Simulation summary

1. tetragonal LaPt2ZnSi (P4/nmm), neutral platinum antisite on the silicon site, 30-atom supercell, elemental reference states: r2SCAN meta-GGA formation energy E_f 0.7 eV